Mo((CH3)3CN)(N(CH3)2)2 adsorbed on Mo/Si-terminated tetragonal MoSi2(110) by rev-vdW-DF2 → net QTAIM charge on the adsorbate -0.32 e, work-function difference between the surface with and without the adsorbate, one adsorbate per 1.61 nm² -0.91 eV, highest unscaled harmonic adsorbate frequency ω<sub>max</sub> 3049 cm⁻¹
atomic H adsorbed on Si-terminated C54-TiSi2(111) precovered with 13.2 H per nm², 1.82 nm² cell by rev-vdW-DF2 (remark: the surface itself rearranges; the layer rearranges into a lower form than its reference; the layer has a lower arrangement that the search missed; the search may have missed a lower arrangement of the layer; may include a further rebuilding of the surface) → net QTAIM charge on the adsorbate -0.63 e, ΔΦ<sub>ads</sub> 0.07 eV, highest unscaled harmonic adsorbate frequency ω<sub>max</sub> 1988 cm⁻¹
CH<sub>3</sub>(ads) on Ru(0001) at a preadsorbed dmpd coverage of 1.3 nm⁻², 1.59 nm² cell, dmpd: 2,4-dimethylpentadienyl by rev-vdW-DF2 → net QTAIM charge on the adsorbate -0.33 e, ΔΦ<sub>ads</sub> -0.14 eV, highest unscaled harmonic adsorbate frequency ω<sub>max</sub> 2761 cm⁻¹
Al(CH3)2 adsorbed on Al-terminated Al3Ta(110) precovered with 17.2 Al per nm², 1.4 nm² cell by rev-vdW-DF2 → net QTAIM charge on the adsorbate 0.04 e, ΔΦ<sub>ads</sub> -0.03 eV, highest unscaled harmonic adsorbate frequency ω<sub>max</sub> 3008 cm⁻¹
CoCl(ads) on (Co,Si)-terminated CoSi(100) with preadsorbed Co (20.5 nm⁻²), 1.17 nm² cell by rev-vdW-DF2 → net QTAIM charge on the adsorbate -0.31 e, ΔΦ<sub>ads</sub> -0.05 eV, highest unscaled harmonic adsorbate frequency ω<sub>max</sub> 246 cm⁻¹
AlCl<sub>2</sub> on Rh(111) with 9.9 preadsorbed AlCl per nm², 1.01 nm² cell by rev-vdW-DF2 (remark: an adsorbed state may be short-lived) → net QTAIM charge on the adsorbate 0.82 e, ΔΦ<sub>ads</sub> 0.24 eV, highest unscaled harmonic adsorbate frequency ω<sub>max</sub> 580 cm⁻¹
Ir(acac)(CO)2 adsorbed on Ir(211) precovered with 6.6 CH3 per nm², 1.82 nm² cell, acac: acetylacetonate by rev-vdW-DF2 → net QTAIM charge on the adsorbate -0.52 e, ΔΦ<sub>ads</sub> 0.07 eV, highest unscaled harmonic adsorbate frequency ω<sub>max</sub> 3110 cm⁻¹
Si-terminated HfSi(210) slab with SiI<sub>2</sub>CH<sub>3</sub> adsorbed (bulk axes b < c < a) by rev-vdW-DF2 → net QTAIM charge on the adsorbate -0.65 e, work-function difference between the surface with and without the adsorbate, one adsorbate per 1.07 nm² 0.01 eV, highest unscaled harmonic adsorbate frequency ω<sub>max</sub> 3037 cm⁻¹
adsorbed CO<sub>2</sub> on an unsupported WS<sub>2</sub> monolayer, coverage 0.72 per nm², intact by r²SCAN+rVV10 → net atoms-in-molecules (Bader) charge on the adsorbate -0.02 e, vacuum level shift upon adsorption -0.01 eV
AlH3(N(CH3)3) adsorbed on Mo(110) precovered with 8.0 Cl per nm², 1.12 nm² cell by rev-vdW-DF2 (remark: the layer rearranges into a higher form than its reference, and a lower one may exist; it may split as it lands) → net QTAIM charge on the adsorbate 0.40 e, ΔΦ<sub>ads</sub> -1.14 eV, highest unscaled harmonic adsorbate frequency ω<sub>max</sub> 3062 cm⁻¹
atomic Cl on Mo<sub>3</sub>Si(110), Si termination, precovered by 14.8 Si per nm², 1.35 nm² cell by rev-vdW-DF2 (remark: the surface itself rearranges; the layer rearranges into a higher form than its reference, and a lower one may exist; the layer has a lower arrangement that the search missed) → net QTAIM charge on the adsorbate -0.74 e, ΔΦ<sub>ads</sub> 0.17 eV, highest unscaled harmonic adsorbate frequency ω<sub>max</sub> 326 cm⁻¹
SiHCl<sub>3</sub> adsorbed at 4.8 CH<sub>3</sub> nm⁻² precoverage on the Si-terminated tetragonal WSi<sub>2</sub>(112) surface, 1.24 nm² cell by rev-vdW-DF2 → net QTAIM charge on the adsorbate -0.01 e, ΔΦ<sub>ads</sub> 0.20 eV, highest unscaled harmonic adsorbate frequency ω<sub>max</sub> 2219 cm⁻¹
atomic H adsorbed on Al/Ir-terminated IrAl(110) precovered with 8.8 Cl per nm², 1.02 nm² cell by rev-vdW-DF2 (remark: the surface itself rearranges) → net QTAIM charge on the adsorbate -0.24 e, ΔΦ<sub>ads</sub> -0.19 eV, highest unscaled harmonic adsorbate frequency ω<sub>max</sub> 1994 cm⁻¹
Ta(CH<sub>3</sub>)<sub>3</sub>Cl<sub>2</sub> adsorbed on the Si-terminated (10-12) face of TaSi<sub>2</sub> after preadsorption of 3.9 N(CH<sub>3</sub>)<sub>2</sub> species per nm², 1.53 nm² cell by rev-vdW-DF2 → net QTAIM charge on the adsorbate -0.08 e, ΔΦ<sub>ads</sub> 0.24 eV, highest unscaled harmonic adsorbate frequency ω<sub>max</sub> 3035 cm⁻¹
H2O2 adsorbed on GaN(0001), with NH2 on three in four of the top Ga atoms and NH3 on the rest, coverage 0.95 per nm², intact by r²SCAN+rVV10 (remark: the slab has an unscreened polarization field) → net atoms-in-molecules (Bader) charge on the adsorbate -0.08 e, vacuum level shift upon adsorption 0.20 eV
dmap adsorbed on Al/Ni-terminated NiAl(110) precovered with 6.4 O per nm², 0.94 nm² cell, dmap: 1-dimethylamino-2-propoxide by rev-vdW-DF2 (remark: the search may have missed a lower arrangement of the layer) → net QTAIM charge on the adsorbate -0.84 e, ΔΦ<sub>ads</sub> -1.81 eV, highest unscaled harmonic adsorbate frequency ω<sub>max</sub> 3055 cm⁻¹
SiH3CH3 adsorbed on Si-terminated MnP-type RhSi(011) (axes b < a < c) precovered with 8.8 Cl per nm², 1.58 nm² cell by rev-vdW-DF2 (remark: a pose with a barely broken bond is lower; an adsorbed state may be short-lived) → net QTAIM charge on the adsorbate 0.01 e, ΔΦ<sub>ads</sub> 0.02 eV, highest unscaled harmonic adsorbate frequency ω<sub>max</sub> 3025 cm⁻¹
SiCl<sub>4</sub> on Ru/Si-terminated CsCl-type RuSi(110) precovered with 12.3 F atoms per square nanometre, 0.97 nm² cell by rev-vdW-DF2 (remark: the surface itself rearranges; the layer rearranges into a lower form than its reference; an adsorbed state may be short-lived; the layer has a lower arrangement that the search missed; may include a further rebuilding of the surface) → net QTAIM charge on the adsorbate 0.04 e, ΔΦ<sub>ads</sub> -0.11 eV, highest unscaled harmonic adsorbate frequency ω<sub>max</sub> 594 cm⁻¹
atomic H adsorbed on Ni/Si-terminated NiSi(111) precovered with 1.3 iPr-amd per nm², 1.54 nm² cell, iPr-amd: N,N'-diisopropylacetamidinate by rev-vdW-DF2 → net QTAIM charge on the adsorbate -0.64 e, ΔΦ<sub>ads</sub> 0.00 eV, highest unscaled harmonic adsorbate frequency ω<sub>max</sub> 2018 cm⁻¹
PH<sub>3</sub> adsorbed on an α-cristobalite SiO<sub>2</sub>(101) slab carrying 4.9 NH<sub>2</sub> per nm², coverage 0.61 per nm², intact by r²SCAN+rVV10 (remark: the surface is metastable, as it has a lower form) → net atoms-in-molecules (Bader) charge on the adsorbate 0.02 e, vacuum level shift upon adsorption 0.09 eV
adsorbed ScI<sub>3</sub> on Al<sub>3</sub>Sc(111) (mixed Al/Sc termination, C<sub>2</sub>H<sub>5</sub> precoverage 5.2 nm⁻²), 1.16 nm² cell by rev-vdW-DF2 → net QTAIM charge on the adsorbate -0.07 e, ΔΦ<sub>ads</sub> 1.63 eV, highest unscaled harmonic adsorbate frequency ω<sub>max</sub> 286 cm⁻¹
CH<sub>3</sub>C(O)CHCCH<sub>2</sub> adsorbed on a PtSi(011) slab (axes b < a < c), Si-terminated and precovered with 15.8 Si per nm², 1.58 nm² cell by rev-vdW-DF2 (remark: the surface itself rearranges; the search may have missed a lower arrangement of the layer) → net QTAIM charge on the adsorbate -2.62 e, ΔΦ<sub>ads</sub> -0.27 eV, highest unscaled harmonic adsorbate frequency ω<sub>max</sub> 3059 cm⁻¹